FeNi5O6 (space group C2/m) | PBE (remark: not the ground state) | computed band gap: 0.0 eV